alpha-quartz SiO2 [P3221], S on O's site next to S on O's site, charge +1, spin 1/2, about C2 symmetry, nucleus: S with 2 Si at 2.13 to 2.15 Å, part of the defect and with the most spin, mean of 2 alike by PBEsol on HSE06 geometries → quadrupole coupling eQVzz/h of ³³S 13.8 MHz, net spin on the atom (in its Voronoi cell) 0.418 electrons
monoclinic hafnium oxide [P21/c], V(Hf)–S(O), charge -1, spin 1/2, on the O site with 3 Hf at a mean 2.08 Å, about C1 symmetry, nucleus: S with 1 O at 1.61 Å and 2 Hf at 2.77 to 3.30 Å, part of the defect and with the most spin by DD-PBE0 on HSE06 geometries (remark: this charge is never the stable one) → quadrupole coupling eQVzz/h of ³³S 46.7 MHz, net spin on the atom (in its Voronoi cell) 0.620 electrons
zinc oxide, S(O)–Cu(Zn), charge 0, spin 1/2, about Cs symmetry, nucleus: S with 1 Cu at 2.22 Å and 3 Zn at 2.25 to 2.26 Å, part of the defect, 2.22 Å from the atom with the most spin by DD-PBE0 on HSE06 geometries → quadrupole coupling eQVzz/h of ³³S -7.17 MHz, net spin on the atom (in its Voronoi cell) 0.121 electrons
germanium, O(i)–S(Ge), at the measured lattice, charge +1, spin 1/2, about C1 symmetry, nucleus: S with 3 Ge at 2.34 to 2.47 Å, part of the defect, 2.88 Å from the atom with the most spin by HSE06 → quadrupole coupling eQVzz/h of ³³S 15.5 MHz, field-gradient asymmetry η 0.40, net spin on the atom (in its Voronoi cell) 0.083 electrons, net s spin on the atom (in its PAW sphere) 0.029 electrons, net p spin on the atom (in its PAW sphere) 0.026 electrons, net d spin on the atom (in its PAW sphere) 0.003 electrons
m-zirconia, point defect S(O), charge +1, spin 1/2, on the O site with 3 Zr at a mean 2.09 Å, about C1 symmetry, nucleus: S with 2 O at 2.34 to 2.60 Å and 4 Zr at 2.45 to 2.94 Å, part of the defect and with the most spin by DD-PBE0 on HSE06 geometries (remark: this charge is never the stable one) → quadrupole coupling eQVzz/h of ³³S -31.7 MHz, net spin on the atom (in its Voronoi cell) 0.542 electrons
4H-silicon carbide, V(Si)–S(C), 4H polytype, charge 0, spin 1, on the hexagonal site of C and the hexagonal site of Si, about Cs symmetry, nucleus: S with 3 Si at 2.16 to 2.17 Å, part of the defect, 3.04 Å from the atom with the most spin by HSE06 → quadrupole coupling eQVzz/h of ³³S 11.8 MHz, field-gradient asymmetry η 0.05, net spin on the atom (in its Voronoi cell) 0.023 electrons, net s spin on the atom (in its PAW sphere) -0.003 electrons, net p spin on the atom (in its PAW sphere) 0.004 electrons, net d spin on the atom (in its PAW sphere) 0.005 electrons